{"formula": "Sr2BeP2", "sg": "Cmc21", "xc": "rMS-RPBEl", "E_form [eV per atom]": -0.93}